Simulation summary

[r2SCAN on r2SCAN+rVV10 geometries] Ru(0001) with a quarter monolayer of atomic oxygen adsorbed at hcp hollows in a (2×2) arrangement, Ru atom (bonded to 8 C) of intact adsorbed RuCpEt(CO)2, 0.99 nm⁻² coverage (remark: at best metastable, as a reacted form is lower): Q_Bader of Ru (ground state) = 0.69 e, Q_Bader of Ru (final state, incl. core-hole charge) = 0.31 e, Bader electrons gained by the adsorbate upon core-hole creation (overestimates the charge transfer) = 0.98
[optB88-vdW//r2SCAN+rVV10] clean (110) facet of W, reaction Mo(cht)(CO)3 → C10H7MoO3* + H* (by C-H scission; Mo(cht)(CO)3 = tricarbonyl(cycloheptatriene)molybdenum) at a full inhibitor layer of acetylacetone (enol) (bound by Hacac → C5H7O2* + ½ H2; 2.7 per nm²), less one molecule per cell,, surface cell area 1.48 nm² (remark: not checked against measurements): apparent activation energy relative to the separated reactants = -2.79 eV, barrier height measured from the adsorbed state = 0.54 eV, TS energy on the inhibited surface relative to that on the uninhibited surface, each at its best site = 1.92 eV, final-state energy with products adsorbed, relative to reactants at infinite separation = -3.32 eV
[one-shot HSE06 on r2SCAN+rVV10 orbitals and geometries] M-phase (P21/c) ZrO2 (-111) film with 5 layers of metal ions and vacuum on both sides, 1-by-2 cell, both faces clean (remark: not checked against measurements): E_surf (mean of both faces) = 1.04 J m-2, excess energy over the monoclinic bulk crystal (space group P21/c) = 288.9 meV per cation
[r2SCAN+rVV10] lone Cu adatom on an octahedrally coordinated (1T) SnS2 monolayer (remark: may depend on the cell and k-mesh): d_min(adatom–S) at the saddle point of the lowest-energy hopping path = 2.16 Å, Δz from the clean surface's topmost atom, at the saddle point of the hop with the lowest activation energy = 0.70 Å, Bader charge in the transition state (TS) of the easiest hop = 0.51 e, unsigned Hirshfeld spin moment of the adatom in the transition state for the easiest hop = 0.00 Bohr magnetons
[HSE06 hybrid DFT] B3 AlP, Ni_i (remark: a lower state may be missing; a further charge may be stable; this method missed its lab check): upper limit of the stable charge-state range = 1 e, q_min (lowest stable charge state) = 0.00 e
[r2SCAN-D4//ωB97X-D3(BJ)] the gas-phase dissociative electron attachment e⁻ + GeCl(OMe) → Ge(OMe)⁻ + Cl (remark: not checked against measurements): reaction threshold energy from thermochemistry at 0 K = 3.51 eV
[harmonic transition-state theory on RPBE//rev-vdW-DF2] elementary step Si3H8* + * → SiH3SiHSiH3* + H* on NbSi2(10-12) with Si termination (remark: it probably has a faster way to split): log10 of the forward rate constant in s⁻¹ at 200 °C = 11.2, log10 of the forward rate constant in s⁻¹ at 300 °C = 11.5, log10 of the forward rate constant in s⁻¹ at 400 °C = 11.8, log10(k_rev/s⁻¹) at 300 °C, per site at unit coverages = 2.8, log10 of the fraction of gas-phase collisions with the surface that lead to reaction at 300 °C = -6.0
[DFT-LDA] zinc blende GaN with Lu on 16.7% of the cation sites, stress-free, one quasi-random Ga40Lu8N48 cell (remark: not checked against measurements): ΔE relative to wurtzite = 34.0 meV per formula unit
[optB88-vdW on rev-vdW-DF2 geometries] adsorbate-free monoclinic HfO2(001) surface, ordered monolayer of the phosphonic acid C12H27O3P (R-PO(OH)2 → RPO3H* + H*, R = dodecyl, H* on a surface anion) (remark: not checked against measurements; a small difference, which magnifies errors; at one density or more, includes a rearrangement of the surface; at one density or more, protons moved, so the layer isn't quite the equation's product): differential reaction energy per molecule from 2.53 to 3.79 molecules/nm² (negative = favorable) = -4.5 eV
[CCSD(T)//ωB97X-D3(BJ)] gas-phase dissociative electron attachment e⁻ + TeMe(CF3) → TeMe + CF3⁻ (remark: not checked against measurements): reaction threshold energy from thermochemistry at 0 K = 0.47 eV
[ωB97M-V//ωB97X-D3(BJ)] gaseous W(CO)2(NH3), name: amminedicarbonyltungsten (remark: not checked against measurements): IE_v = 6.50 eV, adiabatic ionization potential = 6.23 eV, AEA = 0.67 eV, vertical electron detachment energy of the anion = 1.03 eV
[rev-vdW-DF2] an adlayer of CHC on N/Ti-terminated TiN(100), 1.07 nm² cell (remark: not checked against measurements; at best metastable in rev-vdW-DF2; a forced packing, past saturation): mean energy of formation per adsorbate from CH4(g) and H2(g) at 11.2 per nm² = 4.92 eV
[transition-state theory on optB88-vdW//r2SCAN+rVV10] clean (111) facet of Cu, tricarbonyl(2,3-dimethylbutadiene)ruthenium adsorbed on a full inhibitor layer of aniline (bound by aniline → C6H6N* + ½ H2; 5.4 per nm²), surface cell area 1.48 nm² (remark: not checked against measurements; with estimated vibrations): log10 of the molecular desorption rate constant in s⁻¹ at 150 °C = 12.3
[r2SCAN on HSE06 geometries] quartz (SiO2) (P3221, No. 154), As_Si-V_Si complex, charge 0, spin 1/2, about C1 symmetry, nucleus: Si with 4 O at 1.61 to 1.62 Å, 3.12 Å from the atom with the most spin: local spin population from Voronoi analysis = 0.000 electrons
[rev-vdW-DF2] SiH2I_ad → SiH2_ad + I_ad on δ-Ni2Si (100) (Ni-terminated, axes b < a < c) (remark: this method missed its lab check; a pose with a barely broken bond is lower): E_TS − E_IS, with the adsorbed reactant as initial state = 0.41 eV
[optB88-vdW//rev-vdW-DF2] reaction Ti(C6H6)2(g) + 2 Al(CH3)2Cl(g) + 39/2 H2(g) → TiAl(s) + Al(CH3)Cl2(g) + 15 CH4(g) (remark: this method missed its lab check, putting depositions too far uphill): reaction energy without zero-point or thermal corrections = -14.99 eV, reaction free energy at 200 °C with each gas at 1 bar = -8.64 eV, reaction free energy at 300 °C with each gas at 1 bar = -7.94 eV, reaction free energy at 400 °C with each gas at 1 bar = -7.18 eV